Computed values

Calculations on tetragonal LiAg (P4/mmm) with r2SCAN+rVV10 (remark: doubtful: the cell and its end members may not have kept one structure) yield a mixing energy relative to Li and Ag in the Fm-3m structure of -145.6 meV atom⁻¹.